First-principles data

A (100)-oriented surface of CsCdAs (P4/nmm) (11.5 Å thin film) was studied in HISS, where its electron affinity χ equals 2.35 eV. Within DFT-r2SCAN, Zn-site Nb in ZnTe (zinc telluride) (P6₄22) (1 of 12 replaced) is found to have a lattice parameter a of 4.266 angstrom, a unit-cell edge length c of 9.830 angstrom, an avg. dopant–NN distance (4 neighbors) of 2.907 angstrom and a relative variation of the volume per atom of 0.165 %.